DFT results

[DFT (PBEsol)] NiFe4 (C2/m): maximum magnetic moment on an individual atom = 1.53 μB, Js = 0.00 T, abs(P(EF)) = 0.00 %; vs measured: Fe0.8Ni0.2 (alloy): saturation moment per atom 2.22 μB
[r2SCAN meta-GGA] SbSe2 (C2/m): calculated bandgap = 1.0 eV